Simulation summary

Ta₃V₈Al [R3m] by r2SCAN → partial DOS of Ta 5d states at EF per eV and Ta atom 0.76, partial DOS of V 3d states at EF per eV and V atom 1.06, partial DOS of Al 3p states at EF per eV and Al atom 0.11
C₁₆H₁₃BrO₂ [P2₁] by r2SCAN+rVV10 → first-neighbor distance r(C–H) 1.08 Å, first-neighbor distance r(C–O) 1.23 Å, closest C–C contact distance 1.35 Å, first-neighbor distance r(C–Br) 1.91 Å
Pu(BF₄)₃ [P6₃/m] by r2SCAN+U → first-neighbor distance r(B–F) 1.33 Å, first-neighbor distance r(Pu–F) 2.43 Å
Mg₅PtAu₄ [P4/mmm] by r2SCAN → ratio of absorption cross-section to particle volume for a small sphere suspended in water at wavelengths of 400 to 700 nm 11 μm²/μm³, ratio of absorption cross-section to particle volume for a small sphere suspended in water at wavelengths of 700 to 1350 nm 2.1 μm²/μm³
Ra3Re2O9 [R-3m] by r2SCAN → worst-axis resistivity scaling figure of merit ρ0 × λ 192 ×10⁻¹⁶ Ω m², degree of transport spin polarisation 97 %
Zr₂Co₆B [Fm-3m] by r2SCAN → first-neighbor distance r(Co–B) 1.96 Å, first-neighbor distance r(Zr–Co) 2.66 Å
PtSc₆Se₅ [C2/m] by r2SCAN → elastic stiffness constant C11 134 GPa, elastic stiffness constant C12 35.7 GPa, elastic stiffness constant C13 42.4 GPa, elastic stiffness constant C22 137 GPa, elastic stiffness constant C23 44.0 GPa, elastic stiffness constant C33 121 GPa
GaHfCl₅ [C2/c] by r2SCAN+rVV10 → energy separation between the two highest valence bands 0.00 eV
CaIr [P6₃/mmc] by r2SCAN → Fermi-level density of states 0.26 per eV per atom
Ba₂Mg₃Bi₄ [Cmce] by HSE06 → computed band gap including spin-orbit coupling 0.00 eV
Co₃MnO₈ [R-3m] by HSE06 → computed electronic band gap 2.39 eV
La₃Ru₂Ga₄ [C2/m] by r2SCAN → shear modulus G 28.7 GPa, Young modulus 76.8 GPa, transverse contraction ratio 0.34, D_calc 7.44 g/cc, bulk modulus 78.4 GPa, universal anisotropy index A^U 0.80